Simulation summary

CoIr3 in Pm-3m, -2.4% biaxial strain in the (001) plane
functional: vdW-DF-C09
density of states within about 0.2 eV of the Fermi level: 1.361 states/eV per atom
mean Fermi velocity: 4.177 10⁵ m/s
energy relative to the unstrained cell: 27.83 meV/atom
mean in-plane stress, positive in tension: -15.50 GPa

VMn2Sn in P4/mmm
functional: SevenNet-0 (machine-learned potential)
remark: without LO-TO splitting
highest zone-center phonon: 247 cm⁻¹